Simulation summary

formula & symmetry & case & theory & distance from the S atom to its nearest neighbour, O (charge +2) [Å] & displacement of the S atom from the lattice site (charge +2) [Å] \\
\hline
alpha-quartz SiO2 & P3221 & S on O's site & DFT (r2SCAN) & 1.79 & 1.03 \\